* V4C2N in P4122, compare: mixture: PBEsol against the same mixture PBEsol energy relative to the mixture of competing phases 37 meV atom⁻¹
* BaCo12B6 in R-3m, compare: mixture: PBEsol against the same mixture PBEsol energy relative to the mixture of competing phases -127 meV atom⁻¹